First-principles data

Task: estimate the DFT-r2SCAN result for hexagonal CaAuAs (#187) (+1.5% uniaxial strain along [1-100]).
Answer: lowest optical phonon at the zone centre (negative if imaginary) 31.03 cm⁻¹

Task: estimate the r2SCAN+D4 result for orthorhombic Al4GaN5 (#71) (-3.6% biaxial strain in the (001) plane, other dimensions held).
Answer: lowest optical phonon at the zone centre (negative if imaginary) 194.9 cm⁻¹, mean electronic relative permittivity 4.905 and long-wavelength refractive index (mean over directions) 2.215

Q: What does DFT-PBEsol give for tetragonal AlLa2Y (#123)?
A: The lowest optical phonon at the zone centre (negative if imaginary) is -27.78 cm⁻¹.

Task: estimate the PET-OMat-S (machine-learned potential) result for tetragonal WPtCu (#129).
Answer: lowest optical phonon at the zone centre (negative if imaginary) 44.66 cm⁻¹

Task: estimate the DFT-PBEsol result for tetragonal W2IrNi (#123).
Answer: lowest optical phonon at the zone centre (negative if imaginary) 121.9 cm⁻¹, resistivity from phonons at 300 K (in the basal plane) 10.06 μΩ cm, resistivity from phonons at 300 K (along c) 18.86 μΩ cm, electron-phonon coupling constant λ 0.328 and electrons' mean free path at 300 K 10.01 nm

Task: estimate the DFT-PBEsol result for rhombohedral Cd2Zn3S4Se (#160).
Answer: lowest optical phonon at the zone centre (negative if imaginary) 32.55 cm⁻¹

Task: estimate the HSE06+D3 result for rhombohedral H4SnNCl3 (#146).
Answer: lowest optical phonon at the zone centre (negative if imaginary) 49.02 cm⁻¹

Task: estimate the r2SCAN+D4 result for K2MgH3F (Immm) (at 6 GPa).
Answer: lowest optical phonon at the zone centre (negative if imaginary) 129.8 cm⁻¹, mean electronic relative permittivity 2.712 and long-wavelength refractive index (mean over directions) 1.647